formula; symmetry; theory; result
tetragonal La₃Fe₂Si₂N₃; I4/mmm; r2SCAN meta-GGA; "electron occupation of the 3p subshell per silicon atom 2.6; silicon 3p band centre (filled states only, Fermi level at zero) -3.61 eV; electron occupation of the 2p subshell per nitrogen atom 4.0; nitrogen 2p band centre (filled states only, Fermi level at zero) -3.09 eV"
Cs3Bi2I3Cl6; P-3m1; r2SCAN+rVV10; "electron occupation of the 5p subshell per cesium atom 6.0; occupied Cs 5p band center relative to the valence band maximum -7.26 eV; electron occupation of the 6s subshell per bismuth atom 2.0; occupied Bi 6s band center relative to the valence band maximum -9.51 eV; electron occupation of the 6p subshell per bismuth atom 2.0; electron occupation of the 5p subshell per iodine atom 5.5"
monoclinic NaCo(CO₃)(PO₄); P2₁; r2SCAN+U; "electron occupation of the 2p subshell per oxygen atom 4.8; occupied O 2p band center relative to the valence band maximum -2.95 eV"
tetragonal MgHf₂Ga₉; P4/mmm; r2SCAN meta-GGA; "electron occupation of the 5d subshell per hafnium atom 3.3; hafnium 5d band centre (filled states only, Fermi level at zero) -3.04 eV; electron occupation of the 4s subshell per gallium atom 1.1; gallium 4s band centre (filled states only, Fermi level at zero) -6.39 eV; electron occupation of the 4p subshell per gallium atom 2.1; gallium 4p band centre (filled states only, Fermi level at zero) -4.21 eV"
La2CoPd3Ge4; P4mm; r2SCAN meta-GGA; "electron occupation of the 4d subshell per palladium atom 9.2; palladium 4d band centre (filled states only, Fermi level at zero) -3.54 eV; electron occupation of the 4s subshell per germanium atom 1.4; germanium 4s band centre (filled states only, Fermi level at zero) -8.80 eV; electron occupation of the 4p subshell per germanium atom 2.8; germanium 4p band centre (filled states only, Fermi level at zero) -3.07 eV"
orthorhombic CeP₅O₁₄; Pmna; r2SCAN+U; "electron occupation of the 2p subshell per oxygen atom 4.7; occupied O 2p band center relative to the valence band maximum -5.61 eV"
Sr2MnCu3As4; P-4m2; r2SCAN meta-GGA; "electron occupation of the 3d subshell per manganese atom 5.6; manganese 3d band centre (filled states only, Fermi level at zero) -3.35 eV; electron occupation of the 3d subshell per copper atom 9.8; copper 3d band centre (filled states only, Fermi level at zero) -3.24 eV; electron occupation of the 4s subshell per arsenic atom 1.8; arsenic 4s band centre (filled states only, Fermi level at zero) -11.31 eV"
tetragonal CeBi₂O₄Te; P4/mmm; r2SCAN+U; "electron occupation of the 5p subshell per tellurium atom 4.7; tellurium 5p band centre (filled states only, Fermi level at zero) -1.89 eV"
tetragonal Y₂Pd₃GaAl₄; P-4m2; r2SCAN meta-GGA; "electron occupation of the 4p subshell per gallium atom 2.4; gallium 4p band centre (filled states only, Fermi level at zero) -3.37 eV; electron occupation of the 3p subshell per aluminum atom 2.2; aluminum 3p band centre (filled states only, Fermi level at zero) -2.96 eV"
tetragonal La₅Rh₂Bi; I4/mcm; r2SCAN meta-GGA; "electron occupation of the 5d subshell per lanthanum atom 2.1; lanthanum 5d band centre (filled states only, Fermi level at zero) -1.90 eV; electron occupation of the 4f subshell per lanthanum atom 0.2; lanthanum 4f band centre (filled states only, Fermi level at zero) -1.71 eV; electron occupation of the 4d subshell per rhodium atom 8.3; rhodium 4d band centre (filled states only, Fermi level at zero) -2.53 eV"
orthorhombic V₁₄WMo; Cmmm; r2SCAN meta-GGA; "electron occupation of the 3d subshell per vanadium atom 4.0; vanadium 3d band centre (filled states only, Fermi level at zero) -1.43 eV; electron occupation of the 5d subshell per tungsten atom 5.2; tungsten 5d band centre (filled states only, Fermi level at zero) -2.24 eV; electron occupation of the 4d subshell per molybdenum atom 5.5; molybdenum 4d band centre (filled states only, Fermi level at zero) -2.20 eV"
cubic NiZnSn; F-43m; r2SCAN meta-GGA; "electron occupation of the 5p subshell per tin atom 3.2; tin 5p band centre (filled states only, Fermi level at zero) -3.27 eV"
HfGa2Al; I4/mmm; r2SCAN meta-GGA; "electron occupation of the 3p subshell per aluminum atom 1.8; aluminum 3p band centre (filled states only, Fermi level at zero) -4.02 eV"
monoclinic MgMn₃O(PO₄)₃; P2₁/m; r2SCAN+U; "electron occupation of the 3d subshell per manganese atom 4.9; occupied Mn 3d band center relative to the valence band maximum -3.39 eV; electron occupation of the 3p subshell per phosphorus atom 1.0; occupied P 3p band center relative to the valence band maximum -5.55 eV; electron occupation of the 2p subshell per oxygen atom 5.1; occupied O 2p band center relative to the valence band maximum -3.33 eV"
monoclinic KMoO₃(IO₃); P2₁/c; r2SCAN meta-GGA; "electron occupation of the 3p subshell per potassium atom 6.0; occupied K 3p band center relative to the valence band maximum -10.63 eV; electron occupation of the 4d subshell per molybdenum atom 3.4; occupied Mo 4d band center relative to the valence band maximum -3.75 eV; electron occupation of the 5p subshell per iodine atom 2.2; occupied I 5p band center relative to the valence band maximum -4.69 eV"
orthorhombic La₂Ni₂Ga; Immm; r2SCAN meta-GGA; "electron occupation of the 4s subshell per gallium atom 1.2; gallium 4s band centre (filled states only, Fermi level at zero) -6.57 eV; electron occupation of the 4p subshell per gallium atom 2.3; gallium 4p band centre (filled states only, Fermi level at zero) -2.15 eV"